| compound | symmetry | case | theory | remark | result |
|---|---|---|---|---|---|
| m-hafnia | - | Ca replacing Hf neighboring a vacancy on the O sublattice ($\mathrm{Ca_{Hf}}$–$\mathrm{V_{O}}$), on the O site with 3 Hf neighbours at a mean 2.08 Å, net spin 0 μB at charge +2 and 1 μB at charge +1, in a metastable form at charge +2 | HISS | may be a broken-symmetry spin state; one charge is never the lowest (negative U); the host also self-traps holes; such values missed their lab check | vertical photoionisation energy for hole release from charge state +2 2.24 eV |
| HZO | Pc, monoclinic | Ga replacing Hf neighboring a vacancy on the O sublattice ($\mathrm{Ga_{Hf}}$–$\mathrm{V_{O}}$), on the O site with 2 Hf + 1 Zr neighbours at a mean 2.11 Å, net spin 0 μB at charge -1 and 1 μB at charge -2 | hybrid DFT (HSE06) | such energies were too low in their lab check | vertical optical transition energy for electron ionization at q = -2 1.40 eV |